SiMeCl3 adsorbed on bare cubic TaN(100), distorted, coverage 0.65 per nm², intact / rev-vdW-DF2 (remark: the same calculation in r2SCAN+rVV10 missed its lab check; may include a relaxation of the slab itself; the thin slab distorts; the surface is metastable, as it has a lower form; at best metastable, as a reacted form is lower in r2SCAN+rVV10) / ΔE_ads (negative means binding) -2.42 eV
Zr(NMe2)4 adsorbed on Ir(111), with a quarter layer of O in fcc hollows (2×2), molecular adsorption, coverage 0.98 nm⁻² / vdW-DF2 (remark: not checked against measurements) / ΔE_ads (negative means binding) -2.25 eV
atom of bromine bound to the Si termination of HfSi(210) (axes chosen so that b < c < a) / r2SCAN+rVV10//rev-vdW-DF2 (remark: the same calculation in rev-vdW-DF2 missed its lab check) / binding energy to the surface (negative if bound) -3.60 eV / formation energy with HBr(g) and H2(g) as reference states -1.91 eV
TiCpCl3 adsorbed on Al-terminated Al3Ti(110) / optB88-vdW//rev-vdW-DF2 (remark: the same calculation in rev-vdW-DF2 missed its lab check) / binding energy to the surface (negative if bound) -1.07 eV / formation energy relative to Ti(s), CH4(g), HCl(g) and H2(g) -0.17 eV